First-principles data

C$_{2}$H$_{4}$ adsorbed on Al/Cu-terminated θ-CuAl$_{2}$(101)
functional: r2SCAN+rVV10//rev-vdW-DF2
remark: the same calculation in rev-vdW-DF2 missed its lab check
adsorption energy ΔE$_{ads}$ (exothermic negative): -0.61 eV
E$_{f}$ (vs. CH$_{4}$(g), H$_{2}$(g)): 2.01 eV

Al(hfac)(CH3)2 adsorbed on Al/Cu-terminated η2-CuAl(001) (axes b < c < a), hfac: hexafluoroacetylacetonate
functional: optB88-vdW//rev-vdW-DF2
remark: the same calculation in rev-vdW-DF2 missed its lab check
adsorption energy ΔE$_{ads}$ (exothermic negative): -3.06 eV
formation energy E$_{f}$ with respect to solid aluminum and gaseous CH$_{4}$, H$_{2}$O, HF and H$_{2}$: 5.60 eV

NO on the (110) surface of molybdenum precovered with 10.7 CO species per nm², in-plane cell area 1.12 nm²
functional: r2SCAN+rVV10//rev-vdW-DF2
remark: the same calculation in rev-vdW-DF2 missed its lab check on clean surfaces
adsorption energy ΔE$_{ads}$ (exothermic negative): -2.86 eV
shift in adsorption energy vs. the clean surface (positive if weaker): 1.11 eV

ZnEt2 adsorbed on hydroxylated MgO(111), with 13.1 bridging OH per nm², coverage 1.09 per nm², intact
functional: ωB97M-V//r2SCAN+rVV10
remark: not checked against measurements
adsorbate binding energy E$_{b}$ (more negative = stronger binding): -0.74 eV

Si2Cl6 adsorbed on Ni/Si-terminated NiSi(111) precovered with 7.8 Ni per nm², 1.16 nm² cell
functional: r2SCAN+rVV10//rev-vdW-DF2
remark: the same calculation in rev-vdW-DF2 missed its lab check on clean surfaces; an adsorbed state may be short-lived
adsorption energy ΔE$_{ads}$ (exothermic negative): -1.47 eV

SiH$_{3}$N(CH$_{3}$)$_{2}$ on Ni-terminated δ-Ni$_{2}$Si(100) (b < a < c setting) with 2.9 PF$_{3}$ nm⁻² preadsorbed, in-plane cell area 1.05 nm²
functional: optB88-vdW//rev-vdW-DF2
remark: the same calculation in rev-vdW-DF2 missed its lab check on clean surfaces; the layer rearranges into a higher form than its reference, and a lower one may exist; an adsorbed state may be short-lived; it may split as it lands
adsorption energy ΔE$_{ads}$ (exothermic negative): -2.01 eV
shift in adsorption energy vs. the clean surface (positive if weaker): 0.15 eV

Pt(CH$_{3}$)$_{2}$(CO)$_{2}$/PtSi(011) (b < a < c setting, Si-terminated) with 5.7 I/nm² preadsorbed, in-plane cell area 1.58 nm²
functional: rev-vdW-DF2
remark: this method missed its lab check on clean surfaces; the surface itself rearranges
adsorption energy ΔE$_{ads}$ (exothermic negative): -0.43 eV

Mo(PF$_{3}$)$_{6}$ on Si-terminated Mo$_{5}$Si$_{3}$(110)
functional: rev-vdW-DF2
remark: this method missed its lab check
adsorption energy ΔE$_{ads}$ (exothermic negative): -0.48 eV
formation energy (reference phases: Mo(s), HF(g), PH$_{3}$(g), H$_{2}$(g)): -11.94 eV

SiH$_{4}$ adsorbed on the silicon-terminated (112) face of tetragonal MoSi$_{2}$ already covered with 16.9 fluorine atoms per square nanometer, in-plane cell area 1.24 nm²
functional: RPBE//rev-vdW-DF2
remark: the same calculation in rev-vdW-DF2 missed its lab check on clean surfaces; the surface itself rearranges; the layer has a lower arrangement that the search missed; may include a further rebuilding of the surface
adsorption energy ΔE$_{ads}$ (exothermic negative): 0.13 eV
shift in adsorption energy vs. the clean surface (positive if weaker): 0.02 eV

Al(C2H5)2(EtCp) adsorbed on Al/Ru-terminated RuAl(110)
functional: RPBE//rev-vdW-DF2
remark: the same calculation in rev-vdW-DF2 missed its lab check; an adsorbate's ring lies on the surface, and has nearly left its metal
adsorption energy ΔE$_{ads}$ (exothermic negative): -0.58 eV
formation energy relative to Al(s), CH$_{4}$(g) and H$_{2}$(g): 10.67 eV

SiMe3(NMe2) adsorbed on GaN(10-10), with one F on each top Ga and one H on each top N, not dissociated, surface concentration 1.01E14 cm-2
functional: HSE06-D3//r2SCAN+rVV10
remark: not checked against measurements
adsorbate binding energy E$_{b}$ (more negative = stronger binding): -0.75 eV

SiH2(NEt2)2 adsorbed on a free monolayer of WS2, coverage 0.72 per nm², intact
functional: ωB97M-V//r2SCAN+rVV10
remark: not checked against measurements
adsorbate binding energy E$_{b}$ (more negative = stronger binding): -0.85 eV

SiMe3Cl adsorbed on fluorinated α-Al2O3(0001), with 5.1 terminal F and 5.1 bridging F per nm², not dissociated, surface concentration 0.73E14 cm-2
functional: r2SCAN+rVV10
remark: not checked against measurements
adsorbate binding energy E$_{b}$ (more negative = stronger binding): -0.85 eV

CH$_{4}$(ads) on (Al,Ir)-terminated IrAl(110) with CH$_{3}$(ads) already present at 7.8 nm⁻², in-plane cell area 1.02 nm²
functional: RPBE//rev-vdW-DF2
remark: the same calculation in rev-vdW-DF2 missed its lab check on clean surfaces
adsorption energy ΔE$_{ads}$ (exothermic negative): 0.04 eV
shift in adsorption energy vs. the clean surface (positive if weaker): -0.01 eV

CF$_{2}$ adsorbed on H-terminated diamond(111) (one H per surface C), not dissociated, surface concentration 1.14E14 cm-2
functional: r2SCAN+rVV10
remark: not checked against measurements
adsorbate binding energy E$_{b}$ (more negative = stronger binding): -0.17 eV

SiH2(NHtBu)2 adsorbed on bare Ta(110), not dissociated, surface concentration 0.81E14 cm-2
functional: r2SCAN+rVV10
remark: this method missed its lab check; at best metastable, as a reacted form is lower in r2SCAN+rVV10
adsorbate binding energy E$_{b}$ (more negative = stronger binding): -3.53 eV

SiH2(NEt2)2 adsorbed on fluorinated rutile TiO2(110), with 5.2 terminal F and 5.2 bridging F per nm², coverage 0.65 per nm², intact
functional: r2SCAN+rVV10
remark: not checked against measurements; the gap nearly closes, so it's sensitive to the cell and method; depends on the slab's thickness; the surface is metastable, as it has a lower form; at best metastable, as a reacted form is lower in r2SCAN+rVV10
adsorbate binding energy E$_{b}$ (more negative = stronger binding): -1.33 eV

SiH$_{4}$(ads) on (Co,Si)-terminated CoSi(100) with CH$_{2}$CHCH$_{2}$(ads) already present at 3.4 nm⁻², in-plane cell area 1.17 nm²
functional: optB88-vdW//rev-vdW-DF2
remark: the same calculation in rev-vdW-DF2 missed its lab check on clean surfaces; the layer rearranges into a higher form than its reference, and a lower one may exist; it may split as it lands
adsorption energy ΔE$_{ads}$ (exothermic negative): -0.70 eV
shift in adsorption energy vs. the clean surface (positive if weaker): 0.26 eV

Ir(acac)3 adsorbed on Ir(111) precovered with 3.1 C2H5 per nm², 1.61 nm² cell, acac: acetylacetonate
functional: optB88-vdW//rev-vdW-DF2
remark: the same calculation in rev-vdW-DF2 missed its lab check on clean surfaces
adsorption energy ΔE$_{ads}$ (exothermic negative): -1.55 eV
shift in adsorption energy vs. the clean surface (positive if weaker): 0.67 eV

CH$_{2}$CHNH$_{2}$ on Al-terminated NiAl(100)
functional: r2SCAN+rVV10//rev-vdW-DF2
remark: the same calculation in rev-vdW-DF2 missed its lab check
adsorption energy ΔE$_{ads}$ (exothermic negative): -2.82 eV
formation energy referenced to gas-phase CH$_{4}$, NH$_{3}$ and H$_{2}$: 0.31 eV

HCl on aluminum-terminated γ-TiAl(110) with a pre-existing chlorine coverage of 11.0 atoms per nm², in-plane cell area 1.37 nm²
functional: r2SCAN+rVV10//rev-vdW-DF2
remark: the same calculation in rev-vdW-DF2 missed its lab check on clean surfaces; the surface itself rearranges; the layer rearranges into a lower form than its reference; may include a further rebuilding of the surface; the layer is metastable; the slab's lower magnetic state isn't used
adsorption energy ΔE$_{ads}$ (exothermic negative): -0.19 eV
shift in adsorption energy vs. the clean surface (positive if weaker): 0.05 eV

Co(iPr-dad)2 adsorbed on Si-terminated CoSi2(111) precovered with 6.1 H per nm², 1.49 nm² cell, iPr-dad: 1,4-diisopropyl-1,4-diazabutadiene
functional: RPBE//rev-vdW-DF2
remark: the same calculation in rev-vdW-DF2 missed its lab check on clean surfaces
adsorption energy ΔE$_{ads}$ (exothermic negative): 0.51 eV
shift in adsorption energy vs. the clean surface (positive if weaker): 0.11 eV

CH$_{4}$ adsorbed on hydroxylated tetragonal SrTiO$_{3}$(001), SrO-terminated, with 3.3 OH bridging two Sr and 3.3 lattice OH per nm², not dissociated, surface concentration 0.83E14 cm-2
functional: rev-vdW-DF2//r2SCAN+rVV10
remark: not checked against measurements; the real surface's reconstruction is left out; the surface is metastable, as it has a lower form
adsorbate binding energy E$_{b}$ (more negative = stronger binding): -0.17 eV

SiH$_{2}$Cl$_{2}$ on wurtzite ZnO(0001) fluorinated with 5.6 nm⁻² bridging F, not dissociated, surface concentration 0.92E14 cm-2
functional: RPBE-D3//r2SCAN+rVV10
remark: not checked against measurements; the slab has an unscreened polarization field; at best metastable, as a reacted form is lower in r2SCAN+rVV10; a bond of the surface opens
adsorbate binding energy E$_{b}$ (more negative = stronger binding): -0.90 eV

NH2 adsorbed on bare Nb(110), coverage 0.81 per nm², intact
functional: RPBE
remark: the same calculation in r2SCAN+rVV10 missed its lab check
adsorbate binding energy E$_{b}$ (more negative = stronger binding): -3.30 eV

W(NtBu)2(NMe2)2 adsorbed on fluorinated bixbyite In2O3(111), with 3.4 bridging F per nm², not dissociated, surface concentration 0.56E14 cm-2
functional: HSE06-D3//r2SCAN+rVV10
remark: not checked against measurements; a bond of the surface opens
adsorbate binding energy E$_{b}$ (more negative = stronger binding): -2.26 eV

RhCl(CO)2 adsorbed on Rh(211) precovered with 7.5 CO per nm², 1.07 nm² cell
functional: optB88-vdW//rev-vdW-DF2
remark: the same calculation in rev-vdW-DF2 missed its lab check on clean surfaces
adsorption energy ΔE$_{ads}$ (exothermic negative): -3.31 eV

GeH$_{4}$ adsorbed on the clean β-Si$_{3}$N$_{4}$(0001) surface, not dissociated, surface concentration 0.67E14 cm-2
functional: HSE06-D3//r2SCAN+rVV10
remark: not checked against measurements; the surface is metastable, as it has a lower form; at best metastable, as a reacted form is lower in r2SCAN+rVV10
adsorbate binding energy E$_{b}$ (more negative = stronger binding): -1.11 eV

NiCp2 adsorbed on bare monoclinic ZrO2(-111), not dissociated, surface concentration 0.75E14 cm-2
functional: r2SCAN+rVV10
remark: not checked against measurements
adsorbate binding energy E$_{b}$ (more negative = stronger binding): -1.02 eV

MoF$_{6}$ on Ge(100)(2×1) with a single OH and a single H on each dimer, the OH groups aligned on one side of the row, not dissociated, surface concentration 0.78E14 cm-2
functional: r2SCAN+rVV10
remark: not checked against measurements; the gap nearly closes, so it's sensitive to the cell and method
adsorbate binding energy E$_{b}$ (more negative = stronger binding): -0.94 eV

clean NiO(100) with adsorbed O$_{3}$, not dissociated, surface concentration 0.73E14 cm-2
functional: rev-vdW-DF2//r2SCAN+rVV10
remark: not checked against measurements; the gap nearly closes, so it's sensitive to the cell and method; no Hubbard U
adsorbate binding energy E$_{b}$ (more negative = stronger binding): -2.27 eV

C$_{2}$H$_{4}$ adsorbate on the unpassivated Ta-terminated θ-TaN(0001) surface, not dissociated, surface concentration 1.12E14 cm-2
functional: vdW-DF2
remark: the same calculation in r2SCAN+rVV10 missed its lab check; the surface is metastable, as it has a lower form
adsorbate binding energy E$_{b}$ (more negative = stronger binding): -1.45 eV